Calculated properties

1. HfCoSi₂ (Cmcm, orthorhombic), (001) face, film thickness 5.8 Å: DFT-PBEsol density of states within about 0.2 eV of the Fermi level 0.674 states/eV per atom
2. Ir₃Rh (Pm-3m, cubic): PBEsol+DMFT largest lasting moment of a d shell in the paramagnet 0.072 μB, largest instantaneous moment of a d shell 1.285 μB, mass enhancement of the quasiparticles 1.034
3. WMoRu5Co (Amm2), neutral Ru vacancy (site 1 of 3), 32-atom cell: BEEF-vdW density of states within about 0.4 eV of the Fermi level 0.991 states/eV per atom
4. CaAl2O4 (P21/m), H substituting for O (site 3 of 4), 12.5% H: DFT-HSE06 (remark: doubtful) calculated gap between filled and empty levels 0.420 eV